First-principles data

* gaseous SiH(OH)2, name: hydridodihydroxosilicon: binary-encounter-Bethe (BEB) theory on Hartree-Fock orbitals with an ωB97M-V threshold (remark: this method missed its lab check) maximum of the total ionization cross section σ_ion(E) for electron collisions 6.71 Å²
* gaseous GaMe2(OSiH3), name: dimethyl(siloxo)gallium: binary-encounter-Bethe (BEB) theory on G0W0 levels//ωB97X-D3(BJ) (remark: this method missed its lab check) maximum of the total ionization cross section σ_ion(E) for electron collisions 15.3 Å²
* gaseous CaBr, name: calcium monobromide: binary-encounter-Bethe (BEB) theory on G0W0 levels//ωB97X-D3(BJ) (remark: this method missed its lab check) maximum of the total ionization cross section σ_ion(E) for electron collisions 9.83 Å²
* gaseous W(OH), name: hydroxotungsten: binary-encounter-Bethe (BEB) theory on G0W0 levels//ωB97X-D3(BJ) (remark: not checked against measurements; a ground state's spin is unsure) maximum of the total ionization cross section σ_ion(E) for electron collisions 9.19 Å², electron energy at which the ionization cross section peaks 61 eV
* gaseous GeCl(NH2)2, name: diamidochlorogermanium: binary-encounter-Bethe (BEB) theory on G0W0 levels//ωB97X-D3(BJ) (remark: this method missed its lab check) maximum of the total ionization cross section σ_ion(E) for electron collisions 12.7 Å²
* gaseous Se(SiH3)Cl, name: chloro(silyl)selenium: binary-encounter-Bethe (BEB) theory on G0W0 levels//ωB97X-D3(BJ) (remark: this method missed its lab check) maximum of the total ionization cross section σ_ion(E) for electron collisions 12.5 Å²
* gaseous TeHF, name: fluorohydridotellurium: binary-encounter-Bethe (BEB) theory on Hartree-Fock orbitals with an ωB97M-V threshold (remark: this method missed its lab check) maximum of the total ionization cross section σ_ion(E) for electron collisions 5.91 Å²
* gaseous Se(SiH3), name: (silyl)selenium: binary-encounter-Bethe (BEB) theory on Hartree-Fock orbitals with an ωB97M-V threshold (remark: this method missed its lab check) maximum of the total ionization cross section σ_ion(E) for electron collisions 8.54 Å²
* gaseous Ti(CF3)4, name: tetrakis(trifluoromethyl)titanium: binary-encounter-Bethe (BEB) theory on Hartree-Fock orbitals with an ωB97M-V threshold (remark: not checked against measurements; its ionization threshold is unsure) maximum of the total ionization cross section σ_ion(E) for electron collisions 18.6 Å², electron energy at which the ionization cross section peaks 126 eV
* gaseous H2CN, name: methaniminyl radical: binary-encounter-Bethe (BEB) theory on G0W0 levels//ωB97X-D3(BJ) (remark: this method missed its lab check) maximum of the total ionization cross section σ_ion(E) for electron collisions 4.27 Å²
* gaseous PtBr2(CO)2, name: dibromodicarbonylplatinum: binary-encounter-Bethe (BEB) theory on G0W0 levels//ωB97X-D3(BJ) (remark: not checked against measurements) maximum of the total ionization cross section σ_ion(E) for electron collisions 20.4 Å², electron energy at which the ionization cross section peaks 72 eV
* gaseous Si(OSiH3), name: (siloxo)silicon: binary-encounter-Bethe (BEB) theory on Hartree-Fock orbitals with an ωB97M-V threshold (remark: this method missed its lab check) maximum of the total ionization cross section σ_ion(E) for electron collisions 9.08 Å²
* gaseous Zn(NCO), name: (isocyanato)zinc: binary-encounter-Bethe (BEB) theory on Hartree-Fock orbitals with an ωB97M-V threshold (remark: this method missed its lab check) maximum of the total ionization cross section σ_ion(E) for electron collisions 7.05 Å²
* gaseous AlCl3(C2H4), name: trichloro(ethylene)aluminium: binary-encounter-Bethe (BEB) theory on Hartree-Fock orbitals with an ωB97M-V threshold (remark: this method missed its lab check) maximum of the total ionization cross section σ_ion(E) for electron collisions 16.4 Å²
* gaseous In(CF3)3, name: tris(trifluoromethyl)indium: binary-encounter-Bethe (BEB) theory on G0W0 levels//ωB97X-D3(BJ) (remark: this method missed its lab check) maximum of the total ionization cross section σ_ion(E) for electron collisions 18.6 Å²
* gaseous SnH3(SH), name: trihydrido(sulfanyl)tin: binary-encounter-Bethe (BEB) theory on Hartree-Fock orbitals with an ωB97M-V threshold (remark: this method missed its lab check) maximum of the total ionization cross section σ_ion(E) for electron collisions 9.27 Å²
* gaseous Zn(NiPr2), name: (diisopropylamido)zinc: binary-encounter-Bethe (BEB) theory on G0W0 levels//ωB97X-D3(BJ) (remark: this method missed its lab check) maximum of the total ionization cross section σ_ion(E) for electron collisions 23.3 Å²
* gaseous SbHMe, name: hydrido(methyl)antimony: binary-encounter-Bethe (BEB) theory on Hartree-Fock orbitals with an ωB97M-V threshold (remark: this method missed its lab check) maximum of the total ionization cross section σ_ion(E) for electron collisions 8.47 Å²
* gaseous AlH(CF3), name: hydrido(trifluoromethyl)aluminium: binary-encounter-Bethe (BEB) theory on G0W0 levels//ωB97X-D3(BJ) (remark: this method missed its lab check) maximum of the total ionization cross section σ_ion(E) for electron collisions 8.46 Å²
* gaseous Zn(tBu)2, name: bis(tert-butyl)zinc: binary-encounter-Bethe (BEB) theory on Hartree-Fock orbitals with an ωB97M-V threshold (remark: this method missed its lab check) maximum of the total ionization cross section σ_ion(E) for electron collisions 24.5 Å²
* gaseous MoCp(OH), name: (cyclopentadienyl)(hydroxo)molybdenum: binary-encounter-Bethe (BEB) theory on G0W0 levels//ωB97X-D3(BJ) (remark: not checked against measurements) maximum of the total ionization cross section σ_ion(E) for electron collisions 21.5 Å², electron energy at which the ionization cross section peaks 70 eV
* gaseous Si(vinyl)F3, name: trifluoro(vinyl)silane: binary-encounter-Bethe (BEB) theory on G0W0 levels//ωB97X-D3(BJ) (remark: this method missed its lab check) maximum of the total ionization cross section σ_ion(E) for electron collisions 10.2 Å²
* gaseous Sn(iPr)(NMe2)3, name: tris(dimethylamido)(isopropyl)tin: binary-encounter-Bethe (BEB) theory on G0W0 levels//ωB97X-D3(BJ) (remark: this method missed its lab check) maximum of the total ionization cross section σ_ion(E) for electron collisions 39.8 Å²
* gaseous SiH3(OMe), name: methoxysilane: binary-encounter-Bethe (BEB) theory on Hartree-Fock orbitals with an ωB97M-V threshold (remark: this method missed its lab check) maximum of the total ionization cross section σ_ion(E) for electron collisions 8.19 Å²
* gaseous Fe(CO)4(PMe3), name: tetracarbonyl(trimethylphosphine)iron: binary-encounter-Bethe (BEB) theory on Hartree-Fock orbitals with an ωB97M-V threshold (remark: not checked against measurements; its ionization threshold is unsure) maximum of the total ionization cross section σ_ion(E) for electron collisions 24.4 Å², electron energy at which the ionization cross section peaks 91 eV
* gaseous TaCl3(NEtMe), name: trichloro(ethylmethylamido)tantalum: binary-encounter-Bethe (BEB) theory on G0W0 levels//ωB97X-D3(BJ) (remark: not checked against measurements) maximum of the total ionization cross section σ_ion(E) for electron collisions 26.5 Å², electron energy at which the ionization cross section peaks 70 eV
* gaseous AlHEt2, name: diethylhydridoaluminium: binary-encounter-Bethe (BEB) theory on G0W0 levels//ωB97X-D3(BJ) (remark: this method missed its lab check) maximum of the total ionization cross section σ_ion(E) for electron collisions 16.2 Å²
* gaseous In(iPr)2, name: diisopropylindium: binary-encounter-Bethe (BEB) theory on G0W0 levels//ωB97X-D3(BJ) (remark: this method missed its lab check) maximum of the total ionization cross section σ_ion(E) for electron collisions 23.7 Å²
* gaseous GeMe2(NH2)2, name: diaminodimethylgermane: binary-encounter-Bethe (BEB) theory on G0W0 levels//ωB97X-D3(BJ) (remark: this method missed its lab check) maximum of the total ionization cross section σ_ion(E) for electron collisions 15.7 Å²
* gaseous IrCp(NCMe), name: (acetonitrile)(cyclopentadienyl)iridium: binary-encounter-Bethe (BEB) theory on G0W0 levels//ωB97X-D3(BJ) (remark: not checked against measurements) maximum of the total ionization cross section σ_ion(E) for electron collisions 26.6 Å², electron energy at which the ionization cross section peaks 72 eV
* gaseous HiPr-fmd, name: N,N'-diisopropylformamidine: binary-encounter-Bethe (BEB) theory on G0W0 levels//ωB97X-D3(BJ) (remark: this method missed its lab check) maximum of the total ionization cross section σ_ion(E) for electron collisions 24.9 Å²
* gaseous AlH(SiMe3), name: hydrido(trimethylsilyl)aluminium: binary-encounter-Bethe (BEB) theory on Hartree-Fock orbitals with an ωB97M-V threshold (remark: this method missed its lab check) maximum of the total ionization cross section σ_ion(E) for electron collisions 16.5 Å²